First-principles data

Q: What does r2SCAN+D3(BJ) give for a two-dimensional structure of InGa3Se4 (Cm) (number of layers: 1)?
A: The avg. NN distance r_NN is 2.475 Å, the distance between the outermost atomic planes is 5.044 Å, the lattice parameter along the a axis is 3.812 Å and the b is 6.617 Å.